First-principles data

According to r2SCAN, a P_Ru[0] center in filled skutterudite ThRu4P12 (34 atoms/cell) has a calculated max. energy gap near E_F of 0.280 eV and a calculated E_gap (HOMO-LUMO) of 0.000 eV.
According to HSE06, a neutral Cd-on-Mg antisite in MgCd5S6 (space group P3m1) (48-atom cell) has a calculated max. energy gap near E_F of 2.368 eV and a calculated E_gap (HOMO-LUMO) of 2.368 eV.